When a thin film exposing the (100) face of Mn-Au compound MnAu3 (about 8 Å thick) is calculated with HSE12s, the spin polarisation near the Fermi level is -27.24 % and the maximum site-projected spin moment is 4.721 Bohr magnetons.